We ran RPBE on r2SCAN geometries on P on Ti's site at the top of the slip by 1/3[-12-10] on (10-10) in Ti (space group P63/mmc) (remark: not checked against measurements; the reference site may not be converged) and found that its segregation energy (on the site nearest the fault plane, negative if bound) is 0.356 eV and its segregation energy (on the lowest site near the fault, negative if bound) is -0.389 eV.
When the Li(Zn)–V(Zn) complex in wurtzite zinc(II) oxide (charge -2, spin 1/2, about C1 symmetry, nucleus: Zn with 4 O at 1.93 to 1.98 Å, 1.97 Å from the atom with the most spin) is calculated with hybrid DFT (HSE06), the quadrupole coupling eQVzz/h of ⁶⁷Zn is 9.88 MHz, the field-gradient asymmetry η is 0.35, the net spin on the atom (in its Voronoi cell) is 0.007 electrons, the net s spin on the atom (in its PAW sphere) is -0.005 electrons, the net p spin on the atom (in its PAW sphere) is -0.007 electrons and the net d spin on the atom (in its PAW sphere) is 0.018 electrons.
When randomly placed interstitial B atoms in Ru (space group P63/mmc) (6.2 per 100 lattice sites, atoms at rest, averaged over directions) is calculated with PBEsol + Kubo-Greenwood (remark: not checked against measurements), the residual resistivity is 17.9 μΩ cm and the residual resistivity per defect concentration is 2.9 μΩ cm per % of sites.
We ran B2GP-PLYP-D3(BJ)//ωB97X-D3(BJ) on the gas-phase ion-pair formation e⁻ + AlF2I → AlFI⁺ + F⁻ + e⁻ (remark: not checked against measurements) and found that its thermochemical threshold energy at 0 K is 10.86 eV.